Task: estimate the PBE+D3(BJ) result for SnCl4 [P2/c, no. 13] (remark: doubtful).
Answer: mean distance to the nearest neighbour 2.414 Å